DFT results

formula; case; method; remark; result
substitutional Ni on Ru sites at the RuAl(110)/TiN(111) interface (N-terminated TiN); 1 solute per 1.64 nm², 13:21 surface unit cell match, twist angle 11.3°, TiN strain 1.7% and -1.2%; DFT-PBEsol; "not checked against measurements; an idealized interface, with no sites tried inside the TiN"; impurity segregation energy at the most favourable site with respect to a substitutional lattice site in bulk RuAl (negative = exothermic) -0.41 eV
Ti substituted for Ru at the metastable coincidence heterointerface between (110)-oriented RuAl and O-terminated (0001)-oriented α-quartz SiO₂; substituting for Ru 0.7 Å from the interface plane, one solute atom per 1.26 nm², matched at 10:6 surface cells, rotated by 0°, SiO₂ strained by 1.1% and -1%; DFT (r2SCAN); "not checked against measurements; an idealized interface, with no sites tried inside the SiO2; the partner has distorted; the clean interface may be only metastable; the host has moments that may be an artifact; the interface was relaxed in a higher electronic state"; segregation energy E_seg (zero: solute substituting in bulk RuAl, negative: bound) -1.82 eV
Ni on a Ru site at the Σ7 (321)[1̄11] symmetric tilt grain boundary of CsCl-structured RuAl; segregation site: most open Ru, boundary area per solute atom = 1.00 nm²; DFT (r2SCAN); not checked against measurements; segregation energy E_seg (zero: solute substituting in bulk RuAl, negative: bound) 0.55 eV
Mn on the Ru site at the coincidence interface between RuAl(110) and Si-terminated 3C-SiC(111); 1 solute per 1.64 nm², 13:20 surface unit cell match, twist angle 16.1°, SiC strain 0.8% and -1.3%; DFT (r2SCAN); "not checked against measurements; an idealized interface, with no sites tried inside the SiC"; impurity segregation energy at the most favourable site with respect to a substitutional lattice site in bulk RuAl (negative = exothermic) -0.16 eV